Computed values

Crystal  System  Functional  Remark  Result
O vacancy with added S near the amorphous Al2O3/amorphous InGaZnO4 interface  in the amorphous InGaZnO4, 2.4 Å away from interface 1  HSE  one site in one model; a nearby site is lower; a lower state of another sort isn't counted; a lower structure may be missing; the passivant doesn't stay bonded at the defect; includes a wider rearrangement of the stack; an unsure charge correction; not checked against measurements  passivation reaction energy (negative if exothermic) exchanging atoms with orthorhombic S8, Fermi level at mid-gap of amorphous InGaZnO4 -2.97 eV; reaction energy of defect + H2S → passivated defect + H2 (negative if exothermic), Fermi level at mid-gap of amorphous InGaZnO4 -2.55 eV
O vacancy with added S near the amorphous SiO2/amorphous InGaZnO4 interface  in the amorphous InGaZnO4, 1.3 Å away from interface 1  r²SCAN  one site in one model; a lower structure may be missing; the passivant doesn't stay bonded at the defect; includes a wider rearrangement of the stack; an unsure charge correction; its depth differs with its charge; not checked against measurements  passivation reaction energy (negative if exothermic) exchanging atoms with orthorhombic S8, Fermi level at mid-gap of amorphous InGaZnO4 -1.21 eV; reaction energy of defect + H2S → passivated defect + H2 (negative if exothermic), Fermi level at mid-gap of amorphous InGaZnO4 -0.93 eV
an O vacancy with added S near the interface of SiO2 on Si(001) (model 2)  0.8 Å into the Si from interface 1  HISS  one site in one model; not checked against measurements  passivation reaction energy (negative if exothermic) exchanging atoms with orthorhombic S8 (Fermi level at mid-gap of Si) -1.22 eV; passivation reaction energy (negative if exothermic) from H2S, releasing H2, Fermi level at mid-gap of Si -0.73 eV